Mg2NiIn8 (space group P4/mmm) was studied in DFT (r2SCAN), where its enthalpy of formation equals -0.08 eV/atom.

Within DFT (r2SCAN), Sr3Mg3In8 intermetallic (space group #71) is found to have a volume-normalized absorption cross section of a small nanosphere in water (400–700 nm) of 12 μm²/μm³ and a volume-normalized absorption cross section of a small nanosphere in water (700–1350 nm) of 4.3 μm²/μm³.